Simulation summary

two-atom system of uncharged Sr and Ba in free space, lowest-energy spin-unrestricted solution found
functional: scalar-relativistic ωB97M-V
remark: unlike r2SCAN's
net number of unpaired electrons at 3.5 Å: 0.00